{"compound": "monoclinic AgLiP₂S₆", "space_group": "C2", "system": "-1% (010) biaxial strain", "method": "GLLB-SC", "electron effective mass m* [mₑ]": 2.00}
{"compound": "trigonal AlGa₄BN₆", "space_group": "P3m1", "method": "DFT (PBEsol)", "electron effective mass m* [mₑ]": 0.26}
{"compound": "LaYAl2O6", "space_group": "Imm2", "method": "DFT-LDA", "electron effective mass m* [mₑ]": 0.81}
{"compound": "trigonal GeSi₃", "space_group": "P3m1", "system": "+1.5% (0001) biaxial strain", "method": "DFT-LDA", "remark": "doubtful: the gap is so narrow that the bands may be inverted", "electron effective mass m* [mₑ]": 0.28}
{"compound": "GeZr2TiO8", "space_group": "I-4", "method": "WC", "electron effective mass m* [mₑ]": 2.20}
{"compound": "chalcopyrite GaAgS₂", "system": "-1% (001) biaxial strain", "method": "DFT (PBE)", "electron effective mass m* [mₑ]": 0.14}
{"compound": "BiNbO4", "space_group": "Cmmm", "method": "optB88-vdW", "electron effective mass m* [mₑ]": 0.57}
{"compound": "Al4P3As", "space_group": "Amm2", "method": "DFT (PBE)", "electron effective mass m* [mₑ]": 0.31}
{"compound": "rhombohedral ZrSi₃C₄", "space_group": "R3m", "method": "DFT (PBEsol)", "electron effective mass m* [mₑ]": 0.64}
{"compound": "GaAl4P5", "space_group": "R3m", "method": "DFT (PBEsol)", "electron effective mass m* [mₑ]": 0.33}
{"compound": "Rb2PbSeSO6", "space_group": "R-3m", "method": "DFT (PBE)", "electron effective mass m* [mₑ]": 0.48}
{"compound": "α-AlF3", "space_group": "R-3c", "method": "WC", "electron effective mass m* [mₑ]": 0.56}